Simulation summary

Task: estimate the HSE06 on r²SCAN geometries result for an O atom (bonded to 1 In, 1 Ga and 1 Zn at 1.82 to 2.17 Å) in amorphous In-Ga-Zn oxide (In:Ga:Zn = 2:1:2) (defect-free, quenched sample 5) (remark: such values missed their lab check; a learned potential made the glass).
Answer: quadrupole coupling C_Q of ¹⁷O 5.50 MHz

Task: estimate the HSE result for Mg on Al's site next to a vacancy of N in wurtzite AlN (space group P63mc) (charge -1, spin 1/2, about Cs symmetry, nucleus: N with 4 Al at 1.87 to 1.91 Å, 4.87 Å from the atom with the most spin, mean of 2 alike).
Answer: isotropic ¹⁴N hyperfine coupling a 21.6 MHz, axial ¹⁴N hyperfine coupling b (A∥ = a + 2b) 1.88 MHz, quadrupole coupling eQVzz/h of ¹⁴N -0.08 MHz, net spin on the atom (in its Voronoi cell) 0.046 electrons, net s spin on the atom (in its PAW sphere) 0.007 electrons and net p spin on the atom (in its PAW sphere) 0.023 electrons

Q: What does PBEsol on HSE06 geometries give for the Ga-Sc pair (Ga$_{Hf}$–Sc$_{Hf}$) in ordered Hf$_{0.5}$Zr$_{0.5}$O$_2$ (space group Pc) (polar orthorhombic phase, Hf and Zr in alternate (001) planes, charge -1, spin 1/2, about C1 symmetry, nucleus: Zr with 7 O at 2.02 to 2.34 Å, 2.34 Å from the atom with the most spin) (remark: this charge is never the stable one)?
A: The quadrupole coupling eQVzz/h of ⁹¹Zr is -40.3 MHz and the net spin on the atom (in its Voronoi cell) is -0.006 electrons.

Task: estimate the r²SCAN result for a freestanding 1.16-nm-thick (111)-oriented thin film of AlTi (space group P4/mmm) (5 atomic monolayers, 300 K, J ∥ [1$\bar{1}$0], 4-atom cell indexing) (remark: not checked against measurements; magnetic here, unlike the bulk, perhaps spuriously).
Answer: ballistic conductance per width (Fermi level shifted by -0.2 eV) 7.85 G₀/nm, ballistic conductance per width (Fermi level shifted by -0.1 eV) 7.40 G₀/nm, ballistic conductance per width (Fermi level shifted by +0.1 eV) 6.07 G₀/nm and ballistic conductance per width (Fermi level shifted by +0.2 eV) 6.36 G₀/nm

Q: What does HSE give for the Ge-O pair (Ge$_{Y}$–O$_{i}$) in C-type O$_3$Y$_2$ (charge 0, spin 1/2, on the Y site with 6 O at a mean 2.28 Å, about C1 symmetry, nucleus: Y with 7 O at 2.18 to 2.61 Å, 2.18 Å from the atom with the most spin) (remark: this charge is never the stable one)?
A: The net spin on the atom (in its Voronoi cell) is -0.008 electrons, the net s spin on the atom (in its PAW sphere) is -0.001 electrons, the net p spin on the atom (in its PAW sphere) is -0.003 electrons and the net d spin on the atom (in its PAW sphere) is -0.010 electrons.

Q: What does RPBE//rev-vdW-DF2 give for the reaction Al(CH3)2(Cp)* → Al(CH3)(Cp)* + CH3* on Al/Cu-terminated θ-CuAl2(101) (remark: this method puts whole depositions too far uphill)?
A: The reaction energy (each species adsorbed separately) is -0.09 eV.

Task: estimate the r²SCAN on HSE06 geometries result for the F-F pair (F$_{O}$–F$_{O}$) in θ-Al$_2$O$_3$ (space group C2/m) (charge +1, spin 1/2, on the O site with 3 Al at a mean 1.83 Å and the O site with 3 Al at a mean 1.79 Å, about C1 symmetry, nucleus: F with 3 Al at 1.85 to 2.12 Å, part of the defect, 1.85 Å from the atom with the most spin) (remark: this charge is never the stable one).
Answer: net spin on the atom (in its Voronoi cell) 0.063 electrons

Task: estimate the r²SCAN result for a Ga atom (bonded to 5 O at 1.83 to 2.29 Å) in amorphous In-Ga oxide (In:Ga = 2:1) (defect-free, quenched sample 5) (remark: such values missed their lab check; a learned potential made the glass).
Answer: quadrupole coupling C_Q of ⁷¹Ga 14.9 MHz and field-gradient asymmetry η 0.79

Q: What does r²SCAN + T-matrix and Boltzmann transport give for a Sr-on-In substitution in InP (defects of charge -1 at 1 × 10²⁰ cm⁻³, no scattering by free electrons or holes) (remark: this method missed its lab check on dopants that give free carriers; the defect's scattering is probably a little low)?
A: The lattice thermal conductivity at 200 K is 28.6 W/(m K), the lattice thermal conductivity at 400 K is 16.6 W/(m K) and the lattice thermal conductivity at 600 K is 11.6 W/(m K).

Q: What does collision-limit rate theory on r²SCAN-D4//ωB97X-D3(BJ) give for the protolytic elimination of HCl from Sc(NH$_2$)$_2$Cl + NH$_3$ to form Sc(NH$_2$)$_3$ in the gas phase (remark: the same calculation in ωB97M-V missed its lab check on rates; no saddle was found, and the real rate may be far lower; the pair may be trapped as a complex)?
A: The log10 of an upper bound on the rate constant in cm³ molecule⁻¹ s⁻¹ (100 °C, high-pressure limit) is -27.4, the log10 of an upper bound on the rate constant in cm³ molecule⁻¹ s⁻¹ (200 °C, high-pressure limit) is -23.6, the log10 of an upper bound on the rate constant in cm³ molecule⁻¹ s⁻¹ (300 °C, high-pressure limit) is -21.0 and the log10 of an upper bound on the rate constant in cm³ molecule⁻¹ s⁻¹ (400 °C, high-pressure limit) is -19.2.

Q: What does rev-vdW-DF2 give for the reaction Hf(N(CH3)2)3(NH)* → Hf(N(CH3)2)3N* + H* on Hf/N-terminated HfN(100)?
A: The N-H distance in the transition state (breaking bond) is 1.53 Å, the magnitude of the transition state's imaginary frequency (rigid slab) is 1369 cm-1, the net Bader charge on the adsorbate in the transition state is -1.37 e and the zero-point correction to the forward barrier is -0.13 eV.

Task: estimate the DD-r²SCAN result for P on Si's site next to interstitial H in α-quartz SiO2 (space group P3221) (net spin 1 μB at charge -1 and 0 μB at charge -2, in a metastable form at charge -1) (remark: one charge is never the lowest (negative U); the pair isn't bound at some charges; such barriers missed their lab check, and real ones can be far lower).
Answer: classical capture barrier from the configuration-coordinate curves (electron capture at charge -1) 0.48 eV and Marcus capture barrier (electron capture at charge -1) 0.49 eV

Task: estimate the G0W0@ωB97X-D3(BJ)//ωB97X-D3(BJ) result for gaseous AlH2(AsH3) (name: (arsine)dihydridoaluminium) (remark: not checked against measurements).
Answer: binding energy of occupied level 1 (counted from the highest, with levels of like energy grouped) 6.9 eV, binding energy of occupied level 2 (counted from the highest, with levels of like energy grouped) 10.4 eV, binding energy of occupied level 3 (counted from the highest, with levels of like energy grouped) 10.7 eV, binding energy of occupied level 4 (counted from the highest, with levels of like energy grouped) 11.1 eV, binding energy of occupied level 5 (counted from the highest, with levels of like energy grouped) 13.8 eV and binding energy of occupied level 6 (counted from the highest, with levels of like energy grouped) 14.3 eV

Q: What does HSE give for an O vacancy near the interface of amorphous Al2O3 on ZnO(11-20) (2.4 Å into the ZnO from interface 2, at a site bonded to 4 Zn) (remark: one site in one model; not converged with the cell's size; this method missed its lab check)?
A: The effective correlation energy U (charge +1) is -0.37 eV.

Task: estimate the result of a mean-field microkinetic model on optB88-vdW//rev-vdW-DF2 (worse than guessing on published processes) for thermal ALD of Ni2Al3 on Al-terminated Ni2Al3(10-11) from NiCp2, then Al(CH3)3, then H2 (doses: 10 Pa for 2 s then 100 Pa for 10 s then 100 Pa for 10 s, with 5 s purges) (remark: this model missed its lab check; the model has no sink for the precursor's carbon, so any that stays limits growth; no growth of Ni2Al3; that may be false, as this functional puts deposition too far uphill).
Answer: net Al growth per cycle (100 °C) 0.00 atoms/nm² and net Ni growth per cycle (100 °C) 0.00 atoms/nm²

Task: estimate the r²SCAN result for H diffusion along the Σ13 (431)[-111] symmetric tilt grain boundary in bcc Mo (remark: this method missed its lab check).
Answer: segregation energy from its most stable site in bulk Mo (negative if bound) -0.78 eV

Q: What does r²SCAN give for Al3Sc (space group Pm-3m) (L12 structure, under a constant hydrostatic pressure of 8 GPa, in shear on (111) along [11-2], other stresses relaxed, stress and strain counted from the hydrostatic state)?
A: The strain normal to the plane (at 19.5% shear strain) is 2.9 %, the strain normal to the plane (at 21% shear strain) is 3.2 %, the strain normal to the plane (at 21.9% shear strain) is 3.4 %, the strain normal to the plane (at 22.8% shear strain) is 3.5 % and the strain normal to the plane (at 24.5% shear strain) is 3.7 %.

Q: What does ωB97M-V//r²SCAN+rVV10 give for the reaction H(g) + SiH2Cl* → SiH2* + HCl(g) (abstraction by a radical) at a surface C atom at a step's edge on otherwise H-passivated 4H-SiC(0001) surface with bilayer-high steps (neighbouring C capped by H, 2.62 nm² simulation cell) (remark: not checked against measurements)?
A: The adsorption energy before reaction (negative if bound) is -0.11 eV, the reaction energy (from the separated reactants to the separated products) is 0.14 eV, the reaction energy (from the separated reactants to the adsorbed products, before desorption) is 0.07 eV and the desorption energy of the gaseous product is 0.07 eV.

Q: What does DD-PBE0 on HSE06 geometries give for a Tc-on-Zr substitution in monoclinic O$_2$Zr (charge -1, spin 1, about C1 symmetry, nucleus: Zr with 7 O at 2.05 to 2.27 Å, 3.18 Å from the atom with the most spin) (remark: hardly checked against measurements for such a metal; the isotropic part is numerically unsure by about 3 MHz; the isotropic part lacks core polarization)?
A: The isotropic ⁹¹Zr hyperfine coupling a is -6.67 MHz.

Task: estimate the r²SCAN-D4/SMD//B3LYP-D4 result for attack of H$_2$O$_2$ on the oxidized germanium nitride surface model GeF$_3$-NHGe(OH)$_3$ in water that cleaves Ge–N and leaves O–O intact (extra explicit waters: 3, etchant: 1 M, mechanism: associative) (remark: this method missed its lab check).
Answer: Gibbs energy of the fourth transition state relative to the separated reactants (Ge-O forms and H transfer, 25 °C) -23.6 kJ/mol, Gibbs energy of the fourth intermediate relative to the separated reactants (adduct, 25 °C) -67.0 kJ/mol, Gibbs energy of the fifth intermediate relative to the separated reactants (adduct, 25 °C) -60.7 kJ/mol and Gibbs energy of the product complex relative to the separated reactants (25 °C) -55.4 kJ/mol

Task: estimate the ωB97M-V//ωB97X-D3(BJ) result for the gas-phase dissociative electron attachment e⁻ + BBr3(NHMe2) → BBr2(NHMe2)⁻ + Br (remark: not checked against measurements).
Answer: thermochemical threshold energy at 0 K 3.69 eV

Q: What does optB88-vdW//rev-vdW-DF2 give for the reaction Ti(N(CH3)2)2Cl* → Ti(N(CH3)2)Cl* + N(CH3)2* on Si/Ti-terminated Ti5Si3(0001) (remark: this method puts whole depositions too far uphill; the program warned about an electronic state)?
A: The reaction energy (each species adsorbed separately) is 0.04 eV.

Task: estimate the GGA-PBEsol result for Sn_2/GaAs(110) (clean surface) (not reacted with the substrate) (remark: the same calculation in r2SCAN+rVV10 missed its lab check).
Answer: energy of the heaped or upright form less the flat-lying form 1.46 eV

Task: estimate the r²SCAN ΔSCF result for an In atom (with a share of the trapped electrons; neighbours O at 2.22, 2.23 and 2.26 Å; H at 1.82 Å; nearest metal In at 2.84 Å; 1.82 Å from the defect) at an O vacancy with one H 2.5 Å away (charge -1; as H on metal; the missing O was bonded to 4 In; the metals nearest to the vacant site are In at 1.9 Å, In at 2.0 Å, In at 2.5 Å, In at 2.7 Å and Ga at 3.6 Å) in a-InGaZnO$_4$ (low density, 5.53 g/cc) (remark: not checked against measurements; a learned potential made the glass; metals trap two of the electrons, and in HSE06 such forms are almost never as stable as charge +1; includes a lasting rearrangement of the glass; without the cell's charged background, about 0.2 eV higher per unit of positive charge).
Answer: core-level In 3d binding-energy shift (relative to its element's mean in the defect-free film) -0.25 eV

Task: estimate the TASK result for interstitial H near the interface of nitrided SiO2 on Si0.75Ge0.25(110) strained to Si (9.5 Å into the Si0.75Ge0.25 from interface 1, bonded to 2 Si at charge +1, bonded to 1 Si at charge -1) (remark: one site in one model; a metastable level in HSE06; the same calculation in HSE06 missed its lab check).
Answer: transition level above valence band of Si0.75Ge0.25 (+1/0) 0.51 eV and transition level above valence band of Si0.75Ge0.25 (0/-1) 0.22 eV

Q: What does r²SCAN give for V_Al near the Al$_2$O$_3$/Al$_{0.25}$Ga$_{0.75}$N(0001) interface (depth 0.8 Å in Al$_{0.25}$Ga$_{0.75}$N, interface 1 = Ga-polar (0001) Al$_{0.25}$Ga$_{0.75}$N meeting Al$_2$O$_3$, 3 N + 1 O nearest neighbours) (remark: one site in one model; a metastable level in HSE06; includes a wider rearrangement of the stack; not converged with the cell's size; a broken-symmetry spin state; the same calculation in HSE06 missed its lab check)?
A: The transition level above valence band of Al0.25Ga0.75N (+1/0) is 1.69 eV.

Task: estimate the HSE06 on r²SCAN geometries result for a Zn atom (bonded to 4 O; 3.24 Å from the defect) at interstitial H (charge -1; as a hydroxyl; nearest metals Zn at 2.3 Å, Zn at 2.4 Å, Zn at 2.6 Å, Ga at 2.6 Å and Zn at 2.6 Å) in non-crystalline Ga-Zn oxide of metal composition Ga:Zn = 1:5 (remark: such values missed their lab check; a learned potential made the glass; metals trap two of the electrons, and in HSE06 such forms are almost never as stable as charge +1; includes a lasting rearrangement of the glass).
Answer: quadrupole coupling C_Q of ⁶⁷Zn 15.6 MHz

Q: What does rev-vdW-DF2 with spin-orbit coupling give for a bilayer of GaSe-type GaInSe2 (Se-Ga-In-Se from the bottom) on GaSe-type GaInSe2 (Se-In-Ga-Se from the bottom) in AbbA CbbC stacking (stacking sequence read from the bottom up, capital letters denote anions) (remark: not checked against measurements)?
A: The calculated band gap is 0.89 eV.

Q: What does TASK give for oxygen vacancy near the a-SiO$_2$/a-InGaZnO$_4$ interface (depth in a-InGaZnO$_4$ = 0.7 Å, relative to interface 2) (remark: one site in one model; one charge is only metastable; the glass itself may hold the carrier; includes a wider rearrangement of the stack; an unsure charge correction; a lower structure may be missing; the same calculation in HSE06 missed its lab check)?
A: The transition level above valence band of amorphous InGaZnO4 (+2/+1) is 3.02 eV and the transition level above valence band of amorphous InGaZnO4 (+2/0) is 2.60 eV.

Task: estimate the transition-state theory on r²SCAN+rVV10 result for the reaction W-O + HCl → W-Cl + H-O of one molecule with one W-O bond in WO$_3$ glass (a single typical 1.81 Å bond between the attacked W (bound to 4 O) and the leaving O (bound to 2 W, bond angle 124°)) (remark: not checked against measurements; a learned potential made the glass; its cells are open ones, with large voids; may be several orders of magnitude too high; the search is unsure in glasses with a metal; the attacked bond doesn't fully break; no tunnelling or back reaction).
Answer: log10 of the rate constant in s⁻¹ (once the molecule is beside the bond, 25 °C) -4.7 and log10 of the rate per bond in s⁻¹ (in equilibrium with the gas at 1 bar, 25 °C) -4.7

Task: estimate the DD-PBE0 result for hydrogen interstitial (H_i) in a-In-Sn-Zn-O with In:Sn:Zn = 1:1:1 (remark: a learned potential made the glass; not checked against measurements; leaves out levels buried in the valence band; some of its traps are shallow in r2SCAN, and may ionise in a larger cell).
Answer: standard deviation over sites of the filled Kohn-Sham defect level (charge -1, as a hydroxyl beside two trapped electrons) 0.47 eV

Task: estimate the PW6B95-D3(BJ)//ωB97X-D3(BJ) result for the gas-phase reaction Ru(chd)(CO)2 + SiH3NHSiH3 → RuH(N(SiH3)2)(chd)(CO)2 (second reactant: a molecular model of an imide bridge; surface modeled: silicon nitride; chd: 1,3-cyclohexadiene) (remark: not checked against measurements; the new group bends back onto the metal, which a surface may not allow; a species has a lower, rearranged form; an atom bridges the metal and another atom in the product).
Answer: reaction enthalpy at 298 K -19.8 kJ/mol